Ti2Si3C5 (P3m1), +1% uniaxial strain along [0001], other dimensions held; DFT-PBEsol (remark: doubtful); hole mass (harmonic mean over directions): 0.839 m_e
MoIr (P-3m1, trigonal); TPSS (remark: doubtful: it includes the strain energy of another functional's geometry); formation energy: 0.11 eV/atom
MoSn₂ (P6₂22, hexagonal), -1.6% equibiaxial strain in (0001); DFT-PBEsol; lowest optical phonon at the zone centre (negative if imaginary): 87.47 cm⁻¹
PbTiO₂Te (I4mm, tetragonal), under 20 GPa pressure; DFT-PBE; volume: 15.3 Å³/atom